{"compound": "Bi14O16(SO2)(SO4)4", "space_group": "C2", "method": "DFT-r2SCAN", "nonpolar reference energy per atom above the polar state [meV/atom]": 61.4}
{"compound": "Ag2HgSiSeS3", "space_group": "Cm", "method": "DFT-r2SCAN", "maximum longitudinal piezoelectric stress coefficient [C m⁻²]": 0.42, "max. longitudinal piezo coefficient d [pC/N]": 13.0, "largest piezoelectric shear constant d [pC/N]": 24.0, "highest longitudinal piezoelectric coefficient g [mV m/N]": 101, "highest thickness coupling coefficient k_t² [%]": 1.9, "maximum TSM electromechanical coupling k² [%]": 7.9}
{"compound": "La2Rh2Au", "space_group": "Cmmm", "method": "PBEsol + SOC", "transition temperature Tc calculated with μ* set to 0.10 [K]": 4.2, "transition temperature Tc calculated with μ* set to 0.16 [K]": 2.4}
{"compound": "MgZn2S3", "space_group": "Cmc21", "method": "DFT-r2SCAN", "position of the strongest infrared absorption band [cm-1]": 280, "intensity of the strongest IR band [km/mol]": 403, "combined IR intensity of all vibrational modes [km/mol]": 1861, "highest polar longitudinal optical phonon frequency [cm-1]": 393}
{"compound": "wurtzite AlN", "space_group": "P63mc", "system": "holes", "method": "r2SCAN + SOC", "S (600 K, doping 1e+18 cm⁻³) [μV K⁻¹]": 657, "S (600 K, doping 1e+19 cm⁻³) [μV K⁻¹]": 459, "S (600 K, doping 1e+20 cm⁻³) [μV K⁻¹]": 268, "S (600 K, doping 1e+21 cm⁻³) [μV K⁻¹]": 128}
{"compound": "MnHfTiO6", "space_group": "P42nm", "method": "r2SCAN+U and HSE06", "elastic stiffness C11 [GPa]": 298, "elastic stiffness C12 [GPa]": 203, "elastic stiffness C13 [GPa]": 155, "elastic stiffness C33 [GPa]": 477, "elastic stiffness C44 [GPa]": 120, "elastic stiffness C66 [GPa]": 226}
{"compound": "Ca2W3O8", "space_group": "Cm", "system": "at 300 kelvin", "method": "r2SCAN+U", "phonon frequency at which cumulative κ_lat reaches 50% of the total [cm-1]": 57, "phonon frequency at which cumulative κ_lat reaches 90% of the total [cm-1]": 129}
{"compound": "TaVO5", "space_group": "P21/c", "system": "conduction electrons", "method": "r2SCAN + SOC", "maximum power factor per unit relaxation time (PF/τ) at 300 K [×10¹⁰ W/(m K² s)]": 5.1, "maximum power factor per unit relaxation time (PF/τ) at 600 K [×10¹⁰ W/(m K² s)]": 11, "maximum power factor per unit relaxation time (PF/τ) at 900 K [×10¹⁰ W/(m K² s)]": 15}